Simulation summary

- HfZrTi2Cr2Ru2 [P-4m2]: SevenNet-l3i5 (machine-learned potential) Hill shear modulus 20.80 GPa, VRH Young's modulus 60.01 GPa, elastic stiffness constant C11 201.8 GPa, elastic stiffness constant C12 180.9 GPa, elastic stiffness constant C13 139.1 GPa, elastic stiffness constant C33 242.0 GPa
- yttrium tin telluride (Y2SnTe4) [Cm]: DFT (PBEsol) E_form -1.05 eV/atom
- intermetallic WPd3Rh5 [Imm2]: AM05 density of states within about 0.2 eV of the Fermi energy 1.032 states/eV per atom
- intermetallic Au3Cu3Ga2 [Pmmm]: WC density of states within about 0.2 eV of the Fermi energy 0.291 states/eV per atom
- intermetallic NbW4V5 [P4/mmm], lattice parameters set to NbW4Mo5 values: hybrid DFT (HSE06) density of states within about 0.2 eV of the Fermi energy 0.909 states/eV per atom
- TiSi3O8 [P2/m]: rigid-ion Morse (force field) atomic volume 8.8 Å^3/atom
- Ti4MoGeSi2 [Imm2], (001)-plane biaxial strain: +2.4%, cell clamped out of plane: HISS density of states within about 0.2 eV of the Fermi energy 0.453 states/eV per atom, total energy per atom referenced to zero strain 18.04 meV/atom, half-trace of the in-plane stress tensor (compression negative) 7.667 GPa
- Sc3Ti3P2As3Sb [Cm], lattice parameters set to Y3Sc3P2As3Sb values: HSE12s computed band gap 0.00 eV